Computed values

DFT-PBE predicts that Ag1 Br2 Cu1 (space group R3m) has a directional harmonic mean hole mass ⟨1/mh*⟩⁻¹ of 0.488 m_0.

PBE+U gives Cr1 Mg1 O6 Sr3 (space group C2/c) a highest spin magnetic moment among all atomic sites of 2.060 μ_B.

DFT-PBEsol gives Cu1 H2 Zn1 (space group P4/mmm) a density of states N(E) averaged over approximately EF ± 0.2 eV of 0.241 states/eV per atom and an average Fermi velocity of 9.071 10⁵ m/s.

DFT-PBEsol predicts that ordered Al0.5In0.5N (space group R-3m) has a volume of 10.4 Å³ per atom.